Simulation summary

With PBEsol, we obtain for TiNiCo2 (P4/mmm, No. 123) (at the lattice parameters of TiRhCo2) a magnetization M of 0.44 μ_B/atom.

With HSE06, we obtain for Mn2Co2Pd2GaAl (P-4m2) a magnetization M of 1.41 μ_B/atom.

With vdW-DF-cx, we obtain for MgMnCu2N (P4/mmm, No. 123) a magnetization M of 0.00 μ_B/atom.

With MS-B86bl, we obtain for MgLa2VO6 (R-3, No. 148) a magnetization M of 0.10 μ_B/atom.

With HSE06, we obtain for L12 PuPd3 (remark: not the ground state) a magnetization M of 0.00 μ_B/atom.

Calculations on ZrCrSb (Pnma, No. 62) ([010] axis strained uniaxially by -0.8%) with PBEsol yield a magnetization M of 0.00 μ_B/atom.

With r2SCAN-L, we obtain for TiVO4 (Pmc2_1, No. 26) a magnetization M of 0.17 μ_B/atom.

With WC, we obtain for FeCoIn (P3m1) a magnetization M of 1.06 μ_B/atom.

With r2SCAN, we obtain for Sc4CoPt3 (Pmm2, No. 25) a magnetization M of 0.05 μ_B/atom.

With PBEsol+SOC, we obtain for CoSnCl6 (R-3, No. 148) a magnetization M of 0.37 μ_B/atom.

With r2SCAN, we obtain for ReFe2Si (Fm-3m, No. 225) a magnetization M of 0.71 μ_B/atom.

Calculations on Fe2Co5Ni5 (C2/m, No. 12) ((010)-plane biaxial strain: +1%, cell clamped out of plane) with PBEsol yield a magnetization M of 1.38 μ_B/atom.